We ran r²SCAN on Sb at the Se position (5-fold site) in MnSe (manganese monoselenide) (space group Amm2, no. 38) (1 in 12) and found that its total spin moment ms of the cell is 1 Bohr magnetons and its maximum site-projected spin moment is 4.366 Bohr magnetons.